{"compound": "clean Cu2O(111)", "system": "surface Cu atom (bonded to O, and to O of the adsorbate; 0.6 Å below the adsorbate-free surface's top heavy atom) beside intact adsorbed acetylacetone (enol), adsorbate coverage of 0.81 per nm²", "method": "PBEsol ΔSCF on r²SCAN+rVV10 geometries", "remark": "its lab check passed, but had no case like this; another termination may be more stable; the surface is metastable, as it has a lower form; includes a rearrangement of the slab; less sure for a transition metal in a compound", "core-level Cu 2p3/2 binding-energy shift (relative to the substrate's own line) [eV]": 0.27}